First-principles data

The (11-20) surface of In2Ga2AsSb3 (P3m1) (6.6 Å film) was studied in r2SCAN+D3(BJ), where its surface formation energy equals 0.51 J m-2.